Calculated properties

| Crystal | Space group | System | Functional | Result |
|---|---|---|---|---|
| (110) MgSc5Ni4 surface | P4/mmm, #123 | t_film = 6.7 Å | HSE06 | work function φ 3.5 eV |
| Pd7AlGe2 | I4/mmm | Cu substituting for Ge, 1 in 6 | PBEsol | substitutional energy 1.7 eV |